compound  space group  case  method  result
Ba2ScP2  C2/c, no. 15  neutral N at an interstitial site, calculated in a cell of 30 atoms  BLYP  D(E) averaged from about 0.4 eV below to about 0.4 eV above EF 0.594 states/eV per atom
La4As3Se  P2/c  neutral As-on-Se antisite, 32-atom cell  HISS  D(E) averaged from about 0.4 eV below to about 0.4 eV above EF 0.202 states/eV per atom
Y4Ir7Ge6  Im-3m  Sn substituting for Ge, 16.7% Sn  r²SCAN  D(E) averaged from about 0.4 eV below to about 0.4 eV above EF 0.335 states/eV per atom
SrCr4Se8  R-3m, no. 166  Nb at the Cr position (site 1 of 2), 1-in-8 replacement  r²SCAN  D(E) averaged from about 0.4 eV below to about 0.4 eV above EF 0.280 states/eV per atom; spin polarization near EF 66.68 %; total magnetization of the cell 19.51 μB; maximum site-projected spin moment 3.015 μB
CaPtSi  P213, no. 198  -  rMS-RPBEl  D(E) averaged from about 0.4 eV below to about 0.4 eV above EF 0.267 states/eV per atom
Ti3ZnC2 MAX phase  -  Zr at the Ti position (3-fold site), 1-in-24 replacement  r²SCAN  D(E) averaged from about 0.4 eV below to about 0.4 eV above EF 0.441 states/eV per atom
La3Co2In4  P3, no. 143  -  r²SCAN+SOC  D(E) averaged from about 0.4 eV below to about 0.4 eV above EF 0.803 states/eV per atom
W2Re3S6Se4  Cm, no. 8  -  r²SCAN+D3(BJ)  D(E) averaged from about 0.4 eV below to about 0.4 eV above EF 0.326 states/eV per atom
MoPd12  Im-3, no. 204  neutral Pd vacancy, calculated in a cell of 26 atoms  GGA-PBEsol  D(E) averaged from about 0.4 eV below to about 0.4 eV above EF 1.161 states/eV per atom
Mg2RhCoSb2  Ibam, no. 72  -  GGA-PBEsol  D(E) averaged from about 0.4 eV below to about 0.4 eV above EF 0.569 states/eV per atom; spin polarization near EF -2.06 %; maximum site-projected spin moment 0.830 μB
V3Zn3Al  P63/m, no. 176  -  r²SCAN  D(E) averaged from about 0.4 eV below to about 0.4 eV above EF 0.611 states/eV per atom
Pt7Cu  Fm-3m, no. 225  Mg at the Cu position, 1-in-4 replacement  HISS  D(E) averaged from about 0.4 eV below to about 0.4 eV above EF 0.746 states/eV per atom
La2Pd4As3Te  P-4m2  neutral As-on-Pd antisite (site 3 of 3), 30-atom cell  r²SCAN+SOC  D(E) averaged from about 0.4 eV below to about 0.4 eV above EF 0.438 states/eV per atom
Ti3Al7  P-1  neutral Al-on-Ti antisite (next to 10 Al and 2 Ti), 30-atom cell  HSE  D(E) averaged from about 0.4 eV below to about 0.4 eV above EF 0.341 states/eV per atom
Mg3IrCu2  P-3m1, no. 164  Ni at the Cu position (site 3 of 3), 1-in-12 replacement  MS0  D(E) averaged from about 0.4 eV below to about 0.4 eV above EF 0.348 states/eV per atom
TiWCoPt  Pmmm  -  optB88-vdW  D(E) averaged from about 0.4 eV below to about 0.4 eV above EF 0.891 states/eV per atom
RuAgO3  Pmmm, no. 47  -  GGA-PBEsol  D(E) averaged from about 0.4 eV below to about 0.4 eV above EF 0.593 states/eV per atom
Ir2Cu3Al5  C2/m  neutral Al-on-Ir antisite, 30-atom cell  r²SCAN+D3(BJ)  D(E) averaged from about 0.4 eV below to about 0.4 eV above EF 0.254 states/eV per atom
SrCa3Zn8  P3m1, no. 156  -  HSE  D(E) averaged from about 0.4 eV below to about 0.4 eV above EF 0.378 states/eV per atom
MgRuIn2  Cmcm, no. 63  Fe at the Ru position, 1-in-6 replacement  LDA  D(E) averaged from about 0.4 eV below to about 0.4 eV above EF 0.583 states/eV per atom; spin polarization near EF -11.81 %; total magnetization of the cell 2.557 μB; maximum site-projected spin moment 2.471 μB
CuAsSe  Pnma, no. 62  Si at the As position, 1-in-8 replacement  HSE  D(E) averaged from about 0.4 eV below to about 0.4 eV above EF 0.154 states/eV per atom
Rh4PtAl5  P4/mmm, no. 123  -  optPBE-vdW  D(E) averaged from about 0.4 eV below to about 0.4 eV above EF 0.323 states/eV per atom
ZnC  P-3m1  neutral Zn vacancy, 36-atom cell  HISS  D(E) averaged from about 0.4 eV below to about 0.4 eV above EF 0.131 states/eV per atom
Ti5MnIr6  Immm, no. 71  neutral Mn on the Ir site (13-fold site), calculated in a cell of 24 atoms  GGA-PBEsol  D(E) averaged from about 0.4 eV below to about 0.4 eV above EF 0.661 states/eV per atom; spin polarization near EF -7.69 %; total magnetization of the cell 2.531 μB; maximum site-projected spin moment 1.900 μB
In3NSb2  I-4m2, no. 119  neutral In vacancy (next to 4 Sb), calculated in a cell of 30 atoms  LDA  D(E) averaged from about 0.4 eV below to about 0.4 eV above EF 0.317 states/eV per atom
Mg3Pt12Bi  P4/mmm  -  r²SCAN+rVV10  D(E) averaged from about 0.4 eV below to about 0.4 eV above EF 0.640 states/eV per atom
CoAg2Cu  Cm, no. 8  Au at the Cu position, 1-in-9 replacement  LDA  D(E) averaged from about 0.4 eV below to about 0.4 eV above EF 0.766 states/eV per atom; spin polarization near EF -61.31 %; total magnetization of the cell 14.92 μB; maximum site-projected spin moment 1.687 μB
AlSnS2  R-3m  neutral S-on-Al antisite, 28-atom cell  r²SCAN  D(E) averaged from about 0.4 eV below to about 0.4 eV above EF 0.146 states/eV per atom
A15 Nb3Ge  -  Ta at the Ge position, 1-in-8 replacement  LDA  D(E) averaged from about 0.4 eV below to about 0.4 eV above EF 0.977 states/eV per atom
SrPd2Ga  R-3m, no. 166  neutral Sr vacancy (16-fold site), calculated in a cell of 48 atoms  r²SCAN  D(E) averaged from about 0.4 eV below to about 0.4 eV above EF 0.390 states/eV per atom
CaAg6Al6  C2/m  neutral Al vacancy (site 2 of 2), 26-atom cell  r²SCAN  D(E) averaged from about 0.4 eV below to about 0.4 eV above EF 0.293 states/eV per atom
WIr2Co  Amm2  -  GGA-PBEsol  D(E) averaged from about 0.4 eV below to about 0.4 eV above EF 0.675 states/eV per atom; spin polarization near EF 2.13 %; maximum site-projected spin moment 0.526 μB